At the transition-state theory on optB88-vdW//r²SCAN+rVV10 level, RuO4 adsorbed on a full inhibitor layer of HCOOH (bound by HCOOH + NH2* → CHO2* + NH3; 4.3 per nm²), less one molecule per cell, on amorphous Si3N4 with surface densities of 4.3 NH2 and 4.3 NH per nm² (1.16 nm² supercell, gas pressure 10 Pa) (remark: not checked against measurements; one patch of a glass that a learned potential made; the slab has a lower form; with estimated vibrations) shows a log10(equilibrium coverage) of the molecularly adsorbed species at 250 °C, as a fraction of sites and with reactions neglected of -5.5. According to transition-state theory on ωB97M-V//r²SCAN+rVV10, H2 adsorbed on a full inhibitor layer of hexafluoroacetylacetone (enol) (bound by Hhfac + OH* → C5HO2F6* + H2O; 0.7 per nm²) on methylated a-SiO2 representing SiOCH, with surface densities of 2.8 nm⁻² for Si-CH3 and 1.4 nm⁻² for OH (1.45 nm² supercell, gas pressure 10 Pa) (remark: r2SCAN+rVV10 missed its lab check on layers' densities and losses; one patch of a glass that a learned potential made; the slab may have a lower form) has a log10(equilibrium coverage) of the molecularly adsorbed species at 250 °C, as a fraction of sites and with reactions neglected of -7.3. According to transition-state theory on rev-vdW-DF2//r²SCAN+rVV10, tricarbonyl(trimethylenemethane)ruthenium adsorbed on a full inhibitor layer of hexafluoroacetylacetone (enol) (bound by Hhfac → C5HO2F6* + ½ H2; 2.8 per nm²) on TiN(100) (clean surface) (1.78 nm² supercell, gas pressure 10 Pa) (remark: not checked against measurements; its electronic state is in doubt; with estimated vibrations) has a log10(equilibrium coverage) of the molecularly adsorbed species at 250 °C, as a fraction of sites and with reactions neglected of -11.1. According to transition-state theory on optB88-vdW//r²SCAN+rVV10, MoF6 adsorbed on a full inhibitor layer of butanethiol (bound by BuSH → C4H9* + S* + ½ H2; 2.7 per nm²) on bare W(110) (1.48 nm² cell, gas at 10 Pa) (remark: not checked against measurements; the inhibitors move aside, over an unknown barrier; with estimated vibrations) has a log10(equilibrium coverage) of the molecularly adsorbed species at 400 °C, as a fraction of sites and with reactions neglected of 0.0. At the transition-state theory on r²SCAN+rVV10 level, (ethylcyclopentadienyl)(pyrrolyl)ruthenium adsorbed on a full inhibitor layer of bis(dimethylamino)dimethylsilane (bound by SiMe2(NMe2)2 → SiC6H17N2* + ½ H2; 1.9 per nm²), less one molecule per cell, on bare Ru(0001) (1.57 nm² cell, gas at 10 Pa) (remark: not checked against measurements; with estimated vibrations) shows a log10(equilibrium coverage) of the molecularly adsorbed species at 250 °C, as a fraction of sites and with reactions neglected of 0.0. According to transition-state theory on optB88-vdW//r²SCAN+rVV10, (ethylcyclopentadienyl)(pyrrolyl)ruthenium adsorbed on bare Cu(111) (0.88 nm² cell, gas at 10 Pa) (remark: not checked against measurements; a lower, reacted state exists; crowded by its periodic images) has a log10(equilibrium coverage) of the molecularly adsorbed species at 250 °C, as a fraction of sites and with reactions neglected of -0.5. According to transition-state theory on rev-vdW-DF2//r²SCAN+rVV10, MoO2Br2 adsorbed on a full inhibitor layer of bis(dimethylamino)dimethylsilane (bound by SiMe2(NMe2)2 → SiC6H17N2* + ½ H2; 2.0 per nm²) on bare Mo(110) slab (1.54 nm² supercell, gas pressure 10 Pa) (remark: not checked against measurements; it binds more strongly between the inhibitors; the adsorbed precursor is ionized, so this holds only at about one per cell; with estimated vibrations) has a log10(equilibrium coverage) of the molecularly adsorbed species at 400 °C, as a fraction of sites and with reactions neglected of -4.7. At the transition-state theory on HSE06-D3(BJ)//r²SCAN+rVV10 level, (dimethylamino)trimethylsilane adsorbed on chlorinated (-111) surface of monoclinic HfO2 with terminal and bridging Cl coverages of 2.3 and 6.9 nm⁻², respectively (1.31 nm² supercell, gas pressure 10 Pa) (remark: not checked against measurements; includes the strain of a crowded layer) shows a log10(equilibrium coverage) of the molecularly adsorbed species at 250 °C, as a fraction of sites and with reactions neglected of -7.9.